Within r²SCAN, Ti$_3$Bi (Pm$\bar{3}$n) is found to have a ρ of 7.905 g/cm^3, a mean distance to the closest neighbouring atom of 2.724 Å, a cell parameter a of 5.291 Å and an average Ti-site bond length (14 nearest neighbors) of 3.075 Å.
MgVFe4 (F-43m) was studied in PBEsol+SOC (remark: doubtful), where its density of states N(E) averaged over approximately E$_F$ ± 0.2 eV equals 0.728 states/eV per atom, its largest single-site spin moment (m$_{max}$) equals 2.003 μB and its largest magnitude of the atomic orbital moment μ$_L$ equals 0.047 μB.
Within r²SCAN, CsNaIn2Br4 (P2/m) is found to have a lowest Γ-point phonon frequency excluding acoustic modes (imaginary reported as negative) of -34.97 1/cm, a relative permittivity ε$_r$ (electronic contribution, averaged over directions) of 3.601 and a long-wavelength refractive index n$_∞$ averaged over polarisation directions of 1.898.
In$_2$AlP$_2$As (I$\bar{4}$m2) was studied in r²SCAN, where its lowest Γ-point phonon frequency excluding acoustic modes (imaginary reported as negative) equals 59.68 1/cm, its mean phonon thermal conductivity κ$_{ph}$ at a temperature of 300 K equals 22.50 W/m·K, its lattice thermal conductivity perpendicular to the c axis at room temperature equals 25.90 W/m·K and its isotropic average of the lattice thermal conductivity tensor at room temperature in the absence of isotopic disorder equals 22.53 W/m·K.